First-principles data

According to ωB97X-D3(BJ), the MoBr4 + H2O2 → Mo(OOH)Br3 + HBr protolysis transition state in the gas phase (on the triplet potential energy surface) has a length of the developing hydrogen–bromine bond of 1.58 angstrom and a MBO of the forming H–Br bond of 0.66.

According to ωB97X-D3(BJ), the reactant-side complex (gas-phase protolysis, Ta(OH)3Br2 + H2O → Ta(OH)4Br + HBr) (singlet state) has a r_H–Br (bond formed during the reaction) of 2.54 angstrom and a Mayer bond order (MBO) of the H–Br bond created during the reaction of 0.03.